Simulation summary

Crystal & Space group & System & Theory & Remark & Result \\
\hline
Ni adatom on bare TaC(100) & - & no reaction with the surface & r2SCAN+rVV10 & this method missed its lab check & energy gain on adsorption of an isolated atom, E(slab) + E(free atom) − E(adatom/slab) 3.40 eV \\
S2W & - & recoiling W atom, 2H phase, S coordination 6, 150 atoms, 0 K, r2SCAN+rVV10 a and c, Miller-Bravais recoil direction [-0.32 1 -0.68 -0.47], 16° from the nearest bond, impact parameter 0.7 Å relative to the S atom 2.3 Å ahead & r2SCAN molecular dynamics & not checked against measurements & TDE for any surviving defect 18.0 eV; displacement threshold energy E_d for creating a Frenkel pair of any atom 18.0 eV \\
Si2Cl6* → SiCl2SiCl3* + Cl* on a CoSi(100) slab (Co/Si-terminated) with a preadsorbed EtCp coverage of 1.9 nm⁻² & - & simulation cell of 1.56 nm² in the surface plane & harmonic transition-state theory on optB88-vdW//rev-vdW-DF2 & the same calculation in rev-vdW-DF2 missed its lab check on clean surfaces' barriers; may be too fast, as any rise to the separated fragments isn't counted & lg(k_fwd/s⁻¹) at 200 °C 12.3; lg(k_fwd/s⁻¹) at 300 °C 12.4; lg(k_fwd/s⁻¹) at 400 °C 12.4; log₁₀ of the reaction probability per gas-surface collision at 300 °C, without blocking by the layer 0.0 \\
In-Ga-Zn oxide (amorphous, 1:1:4 metal atomic ratio) & - & Zn atom (bonded to 4 O; 3.61 Å from the defect) at interstitial H (charge -1; as a hydroxyl; nearest metals Zn at 2.4 Å, Ga at 2.6 Å, Zn at 2.6 Å, Ga at 2.7 Å and Zn at 2.8 Å) & r²SCAN & not checked against measurements; a learned potential made the glass; the structure isn't a minimum in HSE06; it may ionize in a larger cell; metals trap two of the electrons, and in HSE06 such forms are almost never as stable as charge +1; includes a lasting rearrangement of the glass; without the cell's charged background, about 0.2 eV higher per unit of positive charge; with the core hole its sign may differ & Zn 1s binding energy shift in the initial-state approximation, relative to the Zn mean in the pristine film 0.35 eV; initial-state ΔBE(Zn 1s) vs. the same atom without the defect 0.01 eV \\
OH/H-terminated Ge(100)-(2×1) (one of each per dimer, all OH on the same side of the dimer row) & - & band of the O-H stretch of OH bonded to Ge (4 modes per cell) at the reacting site before the step O-H* + HfCl4 → O-HfCl3* + HCl, lateral cell size 1.3 nm² & r2SCAN+rVV10 & not checked against measurements & I_IR per cell (E ⊥ surface) 66 km/mol \\
amorphous In-Zn oxide (In:Zn = 1:3) & - & Zn atom (bonded to 4 O; 3.78 Å from the defect) at interstitial H (charge +1; as a hydroxyl; nearest metals Zn at 2.2 Å, Zn at 2.5 Å, In at 2.7 Å, In at 2.8 Å and Zn at 2.8 Å) & LAK on r2SCAN geometries & such values missed their lab check; a learned potential made the glass & electric quadrupole interaction constant C_Q(⁶⁷Zn) 15.7 MHz \\
gaseous GeCl3(NHtBu) & - & name: (tert-butylamino)trichlorogermane & binary-encounter-Bethe (BEB) theory on G0W0 levels//ωB97X-D3(BJ) & not checked against measurements & rate coefficient for ionization by electron impact (Maxwell–Boltzmann distribution, k_BT_e = 2 eV) 4.4e-16 m³/s; rate coefficient for ionization by electron impact (Maxwell–Boltzmann distribution, k_BT_e = 3 eV) 4.3e-15 m³/s; rate coefficient for ionization by electron impact (Maxwell–Boltzmann distribution, k_BT_e = 5 eV) 3.2e-14 m³/s; rate coefficient for ionization by electron impact (Maxwell–Boltzmann distribution, k_BT_e = 10 eV) 1.8e-13 m³/s \\
a-InZnO (In:Zn = 1:2) & - & Zn atom (bonded to 3 O; to 4 O without the defect; 2.46 Å from the defect) at an O vacancy (charge 0; the missing O was bonded to 5 Zn; nearest metals Zn at 1.7 Å, Zn at 1.8 Å, Zn at 2.0 Å, Zn at 2.1 Å and Zn at 2.5 Å) & HSE06 on r2SCAN geometries & such values missed their lab check; a learned potential made the glass; it may ionize in a larger cell & electric quadrupole interaction constant C_Q(⁶⁷Zn) 53.9 MHz \\
HfO2/SiO2 on Si0.75Ge0.25(001) strained to Si & - & Si atom (bonded to 1 O at 1.61 Å, 1 Cl at 2.06 Å and 2 Ge at 2.36 Å; bonded to the added Cl; 0.4 Å into the Si0.75Ge0.25 from the Si0.75Ge0.25/SiO2 interface at the channel's lower face) at a Si dangling bond (backed by two Ge and one O) with added Cl (charge 0; 0.5 Å into the amorphous SiO2 from the Si0.75Ge0.25/SiO2 interface at the channel's lower face) in a stack & r2SCAN ΔSCF on HSE06 geometries & atoms' shifts narrowly missed their lab check; one small model of the interface; the alloy is an ordered stand-in; the frozen core made Si's shifts 12% too large in test molecules & Si 2p binding energy shift referenced to the average in the interior of defect-free Si0.75Ge0.25 1.79 eV \\
initially bare Al(111), then modified (added F: 4.8 per nm²) & - & recoil ejection of AlF from the surface, kick along the outward normal to the group AlF as a whole, which has 3 Al-F bonds to the surface and whose Al lies 1.63 Å below the highest atom, 0.83 nm² cell at 0 K, one trajectory after a recoil of 9.877 eV & r2SCAN molecular dynamics & - & displacement of the most displaced slab atom as the departing AlF clears the surface 1.22 Å \\
In-Ga-Zn oxide (amorphous, 1:2:1 metal atomic ratio) & - & Ga atom (bonded to 4 O; 3.11 Å from the defect) (the higher in coupling of 2 such) at interstitial H (charge -1; as H on metal; nearest metals In at 1.7 Å, Ga at 2.5 Å, Ga at 3.1 Å, Ga at 3.1 Å and In at 3.2 Å) & LAK on r2SCAN geometries & such values missed their lab check; a learned potential made the glass; usually not the lowest form at this charge & ⁷¹Ga quadrupolar coupling constant C_Q 18.3 MHz \\
H2O2 adsorbed on Rh(111) precovered with 9.9 CO per nm² & - & 1.01 nm² cell & optB88-vdW//rev-vdW-DF2 & the same calculation in rev-vdW-DF2 missed its lab check on clean surfaces & E_ads (negative if bound) -0.76 eV \\
ALD surface step H2O* + Cl* → HCl* + OH* on Ru(0001) with 5.9 nm⁻² of preadsorbed Cl & - & simulation cell of 1.02 nm² in the surface plane & rev-vdW-DF2 & this method missed its lab check on clean surfaces' barriers & reaction barrier referenced to the separately adsorbed reactants 1.38 eV; reverse activation barrier from the separately adsorbed products 0.15 eV \\
wurtzite GaN & #186 & phosphorus-beryllium pair (PN–BeGa), charge 0, spin 1/2, about Cs symmetry, nucleus: Ga with 3 N at 1.92 to 1.94 Å and 1 P at 2.24 Å, 2.24 Å from the atom with the most spin, mean of 2 alike & PBEsol on HSE06 geometries & - & integrated spin magnetization in the atom's Voronoi volume 0.013 electrons \\
tetragonal O3SrTi & - & palladium incorporated on the titanium sublattice (PdTi), total magnetic moment 0 μB for q = 0 and 1 μB for q = -1 & DD-r2SCAN & depends on the cell's size; may include a distortion of the host itself; such values missed their lab check & emission FWHM at 0 K for hole capture in charge state -1 0.57 eV \\
ordered Mg0.75Cd0.25Te & #215 & arsenic incorporated on the tellurium sublattice (AsTe), alloy with an ordered atomic arrangement & r2SCAN+rVV10 with HSE06 band edges + a polaron self-interaction correction & such peaks were too low in GaN; this method missed its lab check on levels & E_em (radiative e⁻ capture, initial charge 0) 1.44 eV \\